DFT results

Compound; Space group; System; Theory; Remark; Result
In2Al2S5O; C2; +1% uniaxial strain along [100]; PET-OMAD-S+D3(BJ) (machine-learned potential); -; "total energy per atom referenced to zero strain 0.502 meV per atom; axial stress under uniaxial loading (tensile positive) 0.934 GPa"
o-HfO2; Pca21, #29; under biaxial strain of -3.6% in the (001) plane, other dimensions fixed; RPBE; -; "total energy per atom referenced to zero strain 49.65 meV per atom; mean in-plane stress σ_∥ (positive = tensile) -20.79 GPa"
HfWO5; C2; +3.6% biaxial strain in the (100) plane, other dimensions held; r2SCAN meta-GGA; -; "total energy per atom referenced to zero strain 28.90 meV per atom; mean in-plane stress σ_∥ (positive = tensile) 10.24 GPa"
monoclinic Cu5Ni3; Cm, #8; +0.75% (001) biaxial strain; GGA-PBEsol; -; "total energy per atom referenced to zero strain 0.834 meV per atom; mean in-plane stress σ_∥ (positive = tensile) 1.816 GPa"
tetragonal B2CdSbSc6; P4/mmm, #123; +3.6% strain along [001], no Poisson relaxation; PET-OMAD-S (machine-learned potential); -; "total energy per atom referenced to zero strain 12.81 meV per atom; axial stress under uniaxial loading (tensile positive) 5.662 GPa"
marcasite-type P2Ru; Pnnm, #58; +3% strain applied along the [100] axis; GGA-PBEsol; -; "total energy per atom referenced to zero strain 12.61 meV per atom; axial stress under uniaxial loading (tensile positive) 9.665 GPa"
orthorhombic Fe2NiPt; Cmmm, #65; under biaxial strain of +3% in the (010) plane, other dimensions fixed; EAM (force field); -; "total energy per atom referenced to zero strain 21.57 meV per atom; mean in-plane stress σ_∥ (positive = tensile) 9.114 GPa"
Cs2AgSbI6; P4/mmm; -2.25% uniaxial strain along [110]; PBE+D3; -; "total energy per atom referenced to zero strain 1.763 meV per atom; axial stress under uniaxial loading (tensile positive) -0.568 GPa"
rhombohedral Fe2MnSi; R-3m, #166; under biaxial strain of +1.5% in the (11-20) plane, other dimensions fixed; MACE-MPA-0 (machine-learned potential); -; "total energy per atom referenced to zero strain 6.683 meV per atom; mean in-plane stress σ_∥ (positive = tensile) 6.331 GPa"
B2 AuMg; Pm-3m; +1.2% uniaxial strain along [001]; EAM (force field); -; "total energy per atom referenced to zero strain -0.231 meV per atom; axial stress under uniaxial loading (tensile positive) -0.331 GPa"
rhombohedral InO4ScZn; R3m, #160; -2.4% strain along [11-20], no Poisson relaxation; r²SCAN+rVV10; -; "total energy per atom referenced to zero strain 6.117 meV per atom; axial stress under uniaxial loading (tensile positive) -6.654 GPa"
tetragonal CMoTi; I-4m2, #119; +0.5% (001) biaxial strain; PET-OMat-S (machine-learned potential); -; "total energy per atom referenced to zero strain 0.806 meV per atom; mean in-plane stress σ_∥ (positive = tensile) 2.018 GPa"
orthorhombic NbRu3Si3Zr2; Amm2, #38; -1% strain applied along the [010] axis; PET-OMAD-S (machine-learned potential); -; "total energy per atom referenced to zero strain 0.976 meV per atom; axial stress under uniaxial loading (tensile positive) -2.192 GPa"
CuInGeS4; I-4; +2.4% biaxial strain in the (001) plane; GGA-PBE; -; "total energy per atom referenced to zero strain 2.838 meV per atom; mean in-plane stress σ_∥ (positive = tensile) 0.890 GPa"
rhombohedral Ga2NP; R3m, #160; -1.6% strain applied along the [0001] axis; MACE-MPA-0 (machine-learned potential); -; "total energy per atom referenced to zero strain 1.524 meV per atom; axial stress under uniaxial loading (tensile positive) -1.914 GPa"
Ga3AsSb2; I-4m2; -1.2% uniaxial strain along [001]; MACE-MPA-0+D3(BJ) (machine-learned potential); -; "total energy per atom referenced to zero strain 0.505 meV per atom; axial stress under uniaxial loading (tensile positive) -0.498 GPa"
trigonal Ge2HfO8Si; P3, #143; +2.4% (0001) biaxial strain; GGA-PBE; -; "total energy per atom referenced to zero strain 2.264 meV per atom; mean in-plane stress σ_∥ (positive = tensile) 0.961 GPa"
tetragonal FeMnNi3Pd3; P-4m2, #115; +2% (001) biaxial strain; PET-OMat-S (machine-learned potential); -; "total energy per atom referenced to zero strain 6.044 meV per atom; mean in-plane stress σ_∥ (positive = tensile) 3.498 GPa"
rhombohedral NaNbO3; R3m, #160; under biaxial strain of +3.6% in the (11-20) plane, other dimensions fixed; PET-OMat-S (machine-learned potential); -; "total energy per atom referenced to zero strain 23.92 meV per atom; mean in-plane stress σ_∥ (positive = tensile) 7.050 GPa"
gahnite (Al2O4Zn); -; -2.4% strain along [001], no Poisson relaxation; rigid-ion Morse (force field); -; "total energy per atom referenced to zero strain 5.043 meV per atom; axial stress under uniaxial loading (tensile positive) -7.307 GPa"
trigonal Bi2Se; P-3m1, #164; +3.6% strain applied along the [11-20] axis; GFN1-xTB (tight binding); doubtful: it relaxed to a cell whose proportions differ from the given one's by over 8%; "total energy per atom referenced to zero strain -1.532 meV per atom; axial stress under uniaxial loading (tensile positive) 1.242 GPa"
2H-AlCuO2; P63/mmc, #194; under biaxial strain of +2% in the (0001) plane, other dimensions fixed; CHGNet 0.3.0 (machine-learned potential); -; "total energy per atom referenced to zero strain 6.873 meV per atom; mean in-plane stress σ_∥ (positive = tensile) 5.107 GPa"
BaSrTi2O6; P4/mmm; +2.25% shear strain between [110] and [001]; rigid-ion Morse (force field); -; "total energy per atom referenced to zero strain 2.489 meV per atom; shear stress σ_s 2.847 GPa"
cubic ordered Sn0.875Ge0.125; P-43m, #215; -0.75% (110) biaxial strain; PET-OMAD-S (machine-learned potential); -; "total energy per atom referenced to zero strain 0.872 meV per atom; mean in-plane stress σ_∥ (positive = tensile) -0.551 GPa"